DD-r2SCAN predicts that N on O's site in wurtzite ZnO [P63mc] (in its lowest form at each charge) (remark: not checked against measurements) has a minimum principal component of the elastic dipole tensor, charge state -1, Fermi level at the valence band maximum (positive for expansion) of 0.4 eV, an elastic dipole tensor, middle principal component, q = -1, EF at VBM, positive if the defect expands the lattice of 0.4 eV and a maximum principal elastic dipole, charge -1, EF − E_VBM = 0 (positive for expansion) of 1.2 eV.